Computed values

DFT-r2SCAN predicts that the neutral Sb vacancy (V_Sb) (site 4 of 6) in As1 In7 Sb6 in R3m (42-atom simulation cell) has a density of states within about 0.4 eV of the Fermi level of 0.125 states/eV per atom.